DFT results

At the LAK on r2SCAN geometries level, a Zn atom (bonded to 4 O; 3.20 Å from the defect) at interstitial H (charge +1; as a hydroxyl; nearest metals Zn at 2.4 Å, Ga at 2.6 Å, Zn at 2.6 Å, Zn at 2.7 Å and In at 2.8 Å) in amorphous phase of In-Ga-Zn-O with 5:1:6 cation stoichiometry (remark: such values missed their lab check; a learned potential made the glass) shows an electric quadrupole interaction constant C_Q(⁶⁷Zn) of 12.8 MHz.
At the r2SCAN meta-GGA level, a Zn atom (bonded to 4 O; 2.90 Å from the defect) at interstitial H (charge +1; as a hydroxyl; nearest metals Zn at 2.2 Å, Zn at 2.4 Å, Zn at 2.6 Å, Zn at 2.7 Å and In at 2.8 Å) in amorphous ternary oxide containing indium and zinc in a mole ratio of 1 to 5 (remark: such values missed their lab check; a learned potential made the glass) shows an electric quadrupole interaction constant C_Q(⁶⁷Zn) of -20.7 MHz and an electric-field-gradient (EFG) asymmetry η of 0.36.
According to HSE06 on r2SCAN geometries, a Zn atom (bonded to 4 O; 3.84 Å from the defect) at an O vacancy holding one H (charge -1; as H on metal; the missing O was bonded to 2 Ga and 1 Zn; nearest metals Ga at 1.6 Å, Zn at 2.0 Å, Ga at 2.9 Å, Zn at 3.0 Å and Zn at 3.3 Å) in amorphous ternary oxide containing gallium and zinc in a mole ratio of 1 to 5 (remark: such values missed their lab check; a learned potential made the glass; metals trap two of the electrons, and in HSE06 such forms are almost never as stable as charge +1) has an electric quadrupole interaction constant C_Q(⁶⁷Zn) of 27.1 MHz.
At the r2SCAN meta-GGA level, a Zn atom (bonded to 4 O; to 5 O without the defect; 3.47 Å from the defect) at interstitial H (charge -1; as a hydroxyl; nearest metals Zn at 2.3 Å, Zn at 2.4 Å, In at 2.8 Å, Zn at 3.0 Å and In at 3.0 Å) in amorphous ternary oxide containing indium and zinc in a mole ratio of 1 to 2 (remark: such values missed their lab check; a learned potential made the glass; it may ionize in a larger cell; metals trap two of the electrons, and in HSE06 such forms are almost never as stable as charge +1; the sign means little, as η is near 1) shows an electric quadrupole interaction constant C_Q(⁶⁷Zn) of 20.7 MHz and an electric-field-gradient (EFG) asymmetry η of 0.92.
According to r2SCAN meta-GGA, a Zn atom (bonded to 3 O and 1 H; to 4 O without the defect; 1.68 Å from the defect) at an O vacancy holding one H (charge +1; as H on metal; the missing O was bonded to 4 Zn; nearest metals Zn at 2.0 Å, Zn at 2.0 Å, Zn at 2.9 Å, Zn at 2.9 Å and Zn at 3.3 Å) in amorphous phase of In-Ga-Zn-O with 1:3:6 cation stoichiometry (remark: such values missed their lab check; a learned potential made the glass) has an electric quadrupole interaction constant C_Q(⁶⁷Zn) of 19.6 MHz and an electric-field-gradient (EFG) asymmetry η of 0.25.
According to HSE06 on r2SCAN geometries, a Zn atom (bonded to 4 O; 3.82 Å from the defect) at interstitial H (charge -1; as a hydroxyl; nearest metals Zn at 2.4 Å, Zn at 2.4 Å, Ga at 2.5 Å, Zn at 2.9 Å and Zn at 3.1 Å) in amorphous Ga-Zn oxide (Ga:Zn = 1:2) (remark: such values missed their lab check; a learned potential made the glass; metals trap two of the electrons, and in HSE06 such forms are almost never as stable as charge +1; includes a lasting rearrangement of the glass; the sign means little, as η is near 1) has an electric quadrupole interaction constant C_Q(⁶⁷Zn) of -17.2 MHz.
According to LAK on r2SCAN geometries, a Zn atom (bonded to 4 O; 2.75 Å from the defect) (the higher in coupling of 2 such) at interstitial H (charge +1; as a hydroxyl; nearest metals In at 2.5 Å, Zn at 2.6 Å, In at 2.6 Å, Zn at 2.7 Å and Zn at 2.8 Å) in amorphous phase of In-Ga-Zn-O with 2:1:3 cation stoichiometry (remark: such values missed their lab check; a learned potential made the glass) has an electric quadrupole interaction constant C_Q(⁶⁷Zn) of 19.2 MHz.
According to HSE06 on r2SCAN geometries, a Zn atom (bonded to 4 O; 2.96 Å from the defect) at an O vacancy (charge +2; the missing O was bonded to 2 Ga and 1 Zn; nearest metals Ga at 1.6 Å, Ga at 2.0 Å, Zn at 2.0 Å, Zn at 3.0 Å and Zn at 3.4 Å) in amorphous ternary oxide containing gallium and zinc in a mole ratio of 1 to 1 (remark: such values missed their lab check; a learned potential made the glass; includes a lasting rearrangement of the glass) has an electric quadrupole interaction constant C_Q(⁶⁷Zn) of 20.9 MHz.
At the HSE06 on r2SCAN geometries level, a Zn atom (bonded to 4 O at 1.87 to 2.15 Å) in amorphous In-Ga-Zn oxide (In:Ga:Zn = 2:3:1) (defect-free, quenched sample 8) (remark: such values missed their lab check; a learned potential made the glass) shows an electric quadrupole interaction constant C_Q(⁶⁷Zn) of 34.9 MHz.
At the LAK on r2SCAN geometries level, a Zn atom (bonded to 4 O; to 5 O without the defect; 2.62 Å from the defect) at interstitial H (charge -1; as H on metal; nearest metals In at 1.9 Å, Ga at 1.9 Å, Zn at 2.6 Å, Ga at 2.8 Å and Zn at 3.1 Å) in amorphous In-Ga-Zn oxide (In:Ga:Zn = 1:4:1) (remark: such values missed their lab check; a learned potential made the glass; usually not the lowest form at this charge; includes a lasting rearrangement of the glass; the sign means little, as η is near 1) shows an electric quadrupole interaction constant C_Q(⁶⁷Zn) of -29.1 MHz.